Calculated properties

[ωB97M-V//ωB97X-D3(BJ)] gas-phase dissociative ionization e⁻ + RhCp(chd) → Rh(chd) + Cp⁺ + 2 e⁻, chd: 1,3-cyclohexadiene (remark: not checked against measurements): 0 K thermochemical limit for the reaction = 12.73 eV
[LAK on r2SCAN geometries] amorphous indium gallium zinc oxide with an atomic ratio of In:Ga:Zn = 2:1:3, Ga atom (bonded to 5 O; to 4 O without the defect; 3.25 Å from the defect) at interstitial H (charge +1; as a hydroxyl; nearest metals Zn at 2.5 Å, Zn at 2.5 Å, In at 2.7 Å, Zn at 2.7 Å and In at 3.0 Å) (remark: such values missed their lab check; a learned potential made the glass; the sign means little, as η is near 1): gallium-71 quadrupolar coupling C_Q = 12.6 MHz
[PBEsol + Boltzmann transport] fcc Ir(111) under a graphene monolayer, in-plane cell area 102 Å² (remark: the same calculation in r2SCAN missed its lab check): 1 - p (0 for a specular surface) = 0.540, slope of film resistivity versus inverse thickness per surface, thick-film limit = 3.18 μΩ cm nm
[r2SCAN+rVV10] layered hexagonal (held flat) AlN with Cr on 16.7% of the cation sites, stress-free, one quasi-random Al40Cr8N48 cell (remark: an electronic state is unsure): effective coordination number (ECN) of Al = 4.7, average length of bonds to Al = 1.950 Å, effective coordination number (ECN) of Cr = 4.9, average length of bonds to Cr = 2.011 Å, effective coordination number (ECN) of N = 4.8, average length of bonds to N = 1.959 Å
[r2SCAN on r2SCAN+rVV10 geometries] a free-standing (101) film of 6 cation layers cut from tetragonal (P42/nmc) ZrO2, indexed on a 3.6 × 3.6 × 5.2 Å cell, bare, doped with 2 Y for Zr and 1 O vacancy per 45 Å² cell, dopants in the outermost cation layer (remark: not checked against measurements): solution energy relative to bixbyite Y2O3 and monoclinic ZrO2 = -0.652 eV per Y, change in E_vac(dopant side) − E_vac(far side) due to doping = -0.49 eV
[r2SCAN+rVV10] amorphous SiCN:H dielectric whose H atomic fraction is 39% (represented by Si36N22C28H54), reaction Si-CH3 + H2S → Si-SH + CH4 of one molecule with one Si-CH3 bond, at one 1.87 Å Si–C linkage selected for a low-energy final state, target Si bonded to 2 N and 2 C, leaving C to 3 H and 1 Si, with Si–C–X angles of 109°, 110° and 114° (remark: not checked against measurements; the glass is a bond-switching model): reactant complex energy with respect to the isolated molecule and the empty glass = -0.24 eV
[GGA-PBEsol] otherwise H-covered Si(110), band of the Si-H stretch of SiH bonded to three Si (2 modes per cell) at the reacting site after the step SiH2Cl2(g) → SiH2Cl* + Cl* (at two bonded surface atoms (bare Ge and bare Ge)), 1.3 nm² cell (remark: the product may have lower forms): ⟨d⟩ of the stretching bonds = 1.505 Å
[HSE] monoclinic HfO2(001) on amorphous SiO2, Si atom (bonded to 3 O at 1.68 to 1.73 Å and 1 Hf at 3.00 Å; 1.4 Å from the defect's centre; 0.6 Å into the amorphous SiO2 from the interface) at an O vacancy (charge 0; 0.2 Å into the monoclinic HfO2 from the interface) in a stack (remark: one small model of the interface): ground-state intrinsic atomic orbital charge q_IAO of Si = 1.02 e
[rev-vdW-DF2//r2SCAN+rVV10] bare molybdenum(110), reaction TaCl5 → TaCl4* + Cl* at a full inhibitor layer of (dimethylamino)trimethylsilane (bound by SiMe3(NMe2) → SiC5H14N* + ½ H2; 2.0 per nm²), less one molecule per cell,, cell footprint 1.54 nm² (remark: not checked against measurements): saddle-point energy relative to the isolated reactants = -4.47 eV, activation barrier from the adsorbed state = 0.01 eV, reaction energy to the adsorbed products, relative to the separated reactants = -4.52 eV
[rev-vdW-DF2] reaction Ru(PhEt)(chd)* + O* → Ru(PhEt)* + cyclo[CH(O)CH2CH2CHCHCH]* on Ru(10-15), PhEt: ethylbenzene, chd: 1,3-cyclohexadiene (remark: this method puts whole depositions too far uphill; a bond is so stretched that an adsorbate may be little more than its pieces): energy change of the surface reaction, each species adsorbed on its own = 0.50 eV
[HSEsol] alpha-quartz silica (P3221, no. 154), F–As defect pair (F_i–As_Si), most favourable atomic arrangement for each defect charge (remark: the supercell may bias an open shell's anisotropy; not checked against measurements): lowest principal value of the defect elastic dipole, q = +1, Fermi energy at the valence-band maximum (expansion positive) = -1.3 eV, intermediate principal double-force moment of the defect (elastic dipole, positive = expansive), charge +1, Fermi level at the top of the valence band = 1.1 eV, highest principal component of the elastic dipole tensor, P_max (charge state +1, Fermi level at the valence band maximum, positive for expansion of the host) = 1.7 eV
[PW6B95-D3(BJ)//ωB97X-D3(BJ)] gas-phase formation of TaHBr4 and BH2Br from TaBr5 and BH3 via ligand exchange (remark: not checked against measurements): heat of reaction ΔH at 298 K = 27.8 kJ/mol
[ωB97M-V//PBE0-D3(BJ)] the gas-phase reaction Ta(NMe2)5 → Ta(NMe2)4 + NMe2 (remark: not checked against measurements): BDE at 298 K = 277.1 kJ/mol, reaction Gibbs free energy at 298 K and 1 bar = 209 kJ/mol, reaction Gibbs free energy at 500 K and 1 bar = 166 kJ/mol, reaction Gibbs free energy at 700 K and 1 bar = 124 kJ/mol
[r²SCAN] a-InGaZnO4 (cooling rate 3 K/ps), In atom (neighbours O at 2.08, 2.11, 2.21, 2.22, 2.26 and 2.58 Å; nearest metal Ga at 3.06 Å; 4.84 Å from the defect) at an O vacancy (charge +1; the missing O was bonded to 1 In, 1 Ga and 1 Zn; nearest metals In at 1.8 Å, Ga at 2.2 Å, Zn at 2.2 Å, Zn at 2.8 Å and Ga at 3.0 Å) (remark: not checked against measurements; a learned potential made the glass; it may ionize in a larger cell; this method's Ga and In couplings were 30 to 70% too small in two measured radicals; the isotropic part lacks core polarization; this form is never the stable one in HSE06): ¹¹⁵In hyperfine tensor average (Axx + Ayy + Azz)/3 = 92.3 MHz, principal value of A(¹¹⁵In) with the smallest magnitude = 91.5 MHz, intermediate-magnitude principal value of the ¹¹⁵In hyperfine tensor = 92.0 MHz, principal value of A(¹¹⁵In) with the largest magnitude = 93.3 MHz
[HSE] wurtzite GaN (P63mc), Li on Ga's site next to interstitial H, net spin 1 μB at charge 0 and 0 μB at charge -1 (remark: such barriers missed their lab check, and real ones can be far lower): electron capture barrier Eb (classical, CCD, initial charge state q = 0) = 1.20 eV
[r²SCAN] amorphous indium gallium zinc oxide with an atomic ratio of In:Ga:Zn = 1:2:1, O atom (neighbours Zn at 1.91 Å (which has 4 O), Ga at 1.94 Å (4 O), Zn at 2.14 Å (5 O), In at 2.15 Å (6 O); 3.27 Å from the defect) at an O vacancy holding two H (charge +1; as H2; the missing O was bonded to 1 In, 1 Ga and 1 Zn; nearest metals Ga at 2.0 Å, Zn at 2.0 Å, In at 2.9 Å, Ga at 3.1 Å and Ga at 3.2 Å) (remark: not checked against measurements; a learned potential made the glass; this form is never the stable one in HSE06): ¹⁷O isotropic hyperfine coupling constant = -28.0 MHz, ¹⁷O HFC tensor principal value of least magnitude = -20.0 MHz, ¹⁷O HFC tensor principal value of intermediate magnitude = -20.1 MHz, ¹⁷O hyperfine principal value (largest in magnitude) = -44.0 MHz
[scalar-relativistic r2SCAN] pair of neutral F and Y atoms in vacuum, different orbitals for different spins, lowest state found: net number of unpaired electrons at 1.1 Å = 0.00, net number of unpaired electrons at 1.2 Å = 0.00, net number of unpaired electrons at 1.3 Å = 0.00, net number of unpaired electrons at 1.4 Å = 0.00, net number of unpaired electrons at 1.5 Å = 0.00, net number of unpaired electrons at 1.6 Å = 0.00
[DD-r2SCAN] zinc-blende Si0.5Ge0.5, substitutional Pt on the Si site, ordered alloy, lowest-energy configuration for each charge state (remark: the same atoms are lower as another defect; the spin is unsure; not checked against measurements): donor level (0/+) above Ev = 0.29 eV, pressure coefficient of the energy separation from the VBM up to the (+1/0) level = -4 meV/GPa, pressure coefficient of the (+1/0) transition level relative to the conduction band, as depth below the CBM = -12 meV/GPa
[PBE0-D3(BJ)//ωB97X-D3(BJ)] the gas-phase dissociative ionization e⁻ + SF → S + F⁺ + 2 e⁻ (remark: not checked against measurements): 0 K thermochemical limit for the reaction = 21.06 eV
[r2SCAN+rVV10] AlCl3 adsorbed at the bare (001) face of β-Mo2N, adsorbed as the whole molecule, 0.69 per square nanometre (remark: the surface is metastable, as it has a lower form): net Bader charge of the adsorbate = -0.42 e, ΔΦ_ads = 0.39 eV
[r²SCAN] Ge (germanium), F–N defect pair (F_i–N_Ge), at the measured lattice, charge 0, atom: F with 1 Ge at 1.80 Å, part of the defect: ground-state q_Bader(F) = -0.75 e
[ωB97M-V//ωB97X-D3(BJ)] gaseous TiCl(NH2)2, name: diamidochlorotitanium: energy change on structural relaxation of the cation after vertical ionization = -0.27 eV
[r²SCAN] Ga2O3 with an amorphous structure, O atom (bonded to 3 Ga at 1.88 to 1.98 Å), quenched sample no. 4, free of defects (remark: such values missed their lab check; a learned potential made the glass): ¹⁷O QCC (C_Q) = 6.71 MHz, ηQ = 0.23
[optB88-vdW//rev-vdW-DF2] reaction Al(CH3)3* → Al(CH3)2* + CH3* on Al/Ni-terminated NiAl(110) precovered with 1.8 (Cp) per nm², 1.64 nm² of surface per periodic cell (remark: the same calculation in rev-vdW-DF2 missed its lab check on clean surfaces' barriers; the clean surface's cell may differ in width): change in apparent activation energy relative to the clean surface, both measured from the gas phase = 0.07 eV